Computed values

[DD-r²SCAN] m-hafnium(IV) oxide, Sn_Hf-Ba_Hf pair, global-minimum configuration found for each charge state (remark: not checked against measurements): trace of the relaxation volume tensor for q = -2, EF at the VBM = 22.4 Å³, relaxation volume for q = -2, EF at the CBM = 19.9 Å³, dE_f/dε_∥ ((001) biaxial strain, tension positive, charge state -2, EF = E_VBM) = -395 meV/%, dE_f/dε (uniaxial stress ∥ [100], tensile ε > 0, q = -2, EF = E_VBM) = -218 meV/%
[optB88-vdW//rev-vdW-DF2] the reaction Al(CH3)2Cl* → Al(CH3)Cl* + CH3* on Al/Ni-terminated NiAl(110) precovered with 7.5 CH3 per nm², 0.94 nm² cell (remark: the same calculation in rev-vdW-DF2 missed its lab check on clean surfaces' barriers; the layer has a lower arrangement that the search missed; the barrier may be far too high, as the path may not begin at the reactant's lowest pose; the saddle has no imaginary mode on a rigid slab; the layer rearranges into a higher form than its reference, and a lower one may exist; it binds differently on the clean surface): change in apparent activation energy relative to the clean surface, both measured from the gas phase = 1.46 eV
[DFT (PBEsol)] uncovered (110) face of molybdenum, band of the bend of CH bonded to two C and three Mo (mixed with the bend of CH bonded to two C, Mo and Pt; the 3rd highest in wavenumber of 4 such; 2 modes per cell) at the reacting site after the step Pt(MeCp)Me3 → Pt(MeCp)Me2* + Me*, A_cell = 1.1 nm² (remark: not checked against measurements; other bonds also changed, which the equation doesn't show; the product may have lower forms): infrared intensity I⊥ (per cell, field perpendicular to the surface plane) = 0.6 km/mol
[r2SCAN meta-GGA] amorphous In-Ga-O with In:Ga = 1:1, O atom (bonded to 1 In and 2 Ga; 3.36 Å from the defect) at interstitial H (charge +1; as a hydroxyl; nearest metals Ga at 2.5 Å, In at 2.7 Å, In at 2.7 Å, Ga at 2.8 Å and In at 3.1 Å) (remark: not checked against measurements; a learned potential made the glass; without the cell's charged background, about 0.2 eV higher per unit of positive charge; with the core hole its sign may differ): O 1s binding energy shift without final-state effects, relative to the O average in the defect-free film = -0.02 eV, initial-state ΔBE(O 1s) vs. the same atom without the defect = 0.01 eV
[rev-vdW-DF2] supported W_6 cluster on a graphene sheet, no reaction with the surface (remark: the same calculation in r2SCAN+rVV10 missed its lab check): heaped or upright minus flat-lying energy difference = -3.51 eV
[DD-PBE0 on HSE06 geometries] h-boron nitride (space group P63/mmc, hexagonal), C_N-C_B pair, at the measured lattice, charge +1, spin 1/2, about C2v symmetry, nucleus: C with 2 N at 1.36 Å and 1 C at 1.43 Å, part of the defect, 1.43 Å from the atom with the most spin: isotropic HFCC for ¹³C = -25.1 MHz, dipolar ¹³C hyperfine coupling constant T (A∥ = a_iso + 2T) = -1.13 MHz, Voronoi atomic spin population ρ = 0.023 electrons
[transition-state theory with Eckart tunneling on PW6B95-D3(BJ)//ωB97X-D3(BJ)] the gas-phase protolysis MoO2BrI + HI → MoO2I2 + HBr (remark: the same calculation in ωB97M-V missed its lab check on rates): common logarithm of the high-pressure limiting rate coefficient in cm³ molecule⁻¹ s⁻¹ at 100 °C = -21.2, common logarithm of the high-pressure limiting rate coefficient in cm³ molecule⁻¹ s⁻¹ at 200 °C = -19.6, common logarithm of the high-pressure limiting rate coefficient in cm³ molecule⁻¹ s⁻¹ at 300 °C = -18.5, common logarithm of the high-pressure limiting rate coefficient in cm³ molecule⁻¹ s⁻¹ at 400 °C = -17.7
[HSE06 ΔSCF] relaxed-Si0.25Ge0.75(001)/SiO2 heterostructure, O atom (bonded to 2 Si at 1.62 Å with an angle of 124°; 3.3 Å from the defect's centre; 2.2 Å into the amorphous SiO2 from the interface) at a Ge dangling bond (backed by two Si and one Ge) with added F (charge 0; 0.6 Å into the Si0.25Ge0.75 from the interface) in a stack (remark: atoms' shifts narrowly missed their lab check; one small model of the interface; the alloy is an ordered stand-in): ΔEB(O 1s) relative to the same atom in the defect-free system = -0.22 eV